First-principles data

Q: What does r2SCAN meta-GGA give for HoPtSb (F-43m)?
A: The average volume per atom is 23.4 A^3/atom.